First-principles data

At the r²SCAN level, trigonal rubidium hexafluorogermanate shows a mean electron effective mass of 0.62 m_e. According to r²SCAN, Ca4CeN4 in C2/m has a mean electron effective mass of 0.54 m_e. At the r2SCAN+rVV10 level, K6Na3AlSb4 in P6_3/mmc shows a mean electron effective mass of 0.25 m_e. At the r²SCAN level, La3BeSbS7 in P63 shows a mean electron effective mass of 2.30 m_e. At the r2SCAN+rVV10 level, CsLiPuTe3 in Cmcm shows a mean electron effective mass of 4.10 m_e. At the r²SCAN level, CaTeF6 in Fm-3m shows a mean electron effective mass of 1.50 m_e. At the r2SCAN+rVV10 level, RbMgUTe3 in P2_1/m shows a mean electron effective mass of 0.44 m_e. According to r²SCAN, BaMg2P2 in I4/mmm has a mean electron effective mass of 0.36 m_e. According to r2SCAN+rVV10, Sr2SnSbP in P2_1/m has a mean electron effective mass of 0.21 m_e. According to r2SCAN+U, Mn(HF2)2 in Fddd has a mean electron effective mass of 0.54 m_e. According to r²SCAN, LiCuSe in Pnma has a mean electron effective mass of 0.21 m_e. At the r²SCAN level, gallium antimonate (GaSbO4) in I4_1md shows a mean electron effective mass of 0.26 m_e. According to r2SCAN+rVV10, Rb3SmTm2Te6 in C2/m has a mean electron effective mass of 0.49 m_e. According to r2SCAN+rVV10, LaHBrF in R-3m has a mean electron effective mass of 5.00 m_e. At the r2SCAN+rVV10 level, Li4RaBi2 in R-3m shows a mean electron effective mass of 0.36 m_e. According to r2SCAN+rVV10, In2GeTe4 in I-4 has a mean electron effective mass of 0.47 m_e. At the r²SCAN level, Na2ThGeS4 in P2/m shows a mean electron effective mass of 1.10 m_e. At the r2SCAN+U level, NaBaFeAmO6 in F-43m shows a mean electron effective mass of 6.90 m_e. According to r2SCAN+rVV10, Ba5Ga4Te4S7 in Imm2 has a mean electron effective mass of 0.28 m_e. According to r²SCAN, TlV5Se8 in Cm has a mean electron effective mass of 2.60 m_e. At the r2SCAN+U level, NaAc3Co2O9 in P321 shows a mean electron effective mass of 1.30 m_e. According to r2SCAN+rVV10, ZnBeTe2 in P-4m2 has a mean electron effective mass of 0.33 m_e. At the r²SCAN level, K2Hg2TeO6 in C2/m shows a mean electron effective mass of 0.39 m_e. According to r²SCAN, Ra2GdBiO6 in R-3 has a mean electron effective mass of 0.45 m_e. According to r2SCAN+rVV10, C17H14ClFN2O in P-1 has a mean electron effective mass of 39.00 m_e. At the r²SCAN level, magnesium metagermanate ilmenite shows a mean electron effective mass of 0.37 m_e. According to r2SCAN+rVV10, C28H34CoN4O12 in P-1 has a mean electron effective mass of 44.00 m_e. According to r²SCAN, ferroelectric tin thiohypodiphosphate has a mean electron effective mass of 0.77 m_e. At the r2SCAN+rVV10 level, KDy2Cl7 in P2_1/c shows a mean electron effective mass of 2.10 m_e. At the r2SCAN+U level, BaSrNiWO6 in F-43m shows a mean electron effective mass of 2.30 m_e. At the r2SCAN+rVV10 level, ordered Cs1.5K0.5PoO3 in P-3m1 shows a mean electron effective mass of 1.30 m_e. At the r2SCAN+rVV10 level, C10H13NO in P21 shows a mean electron effective mass of 6.20 m_e.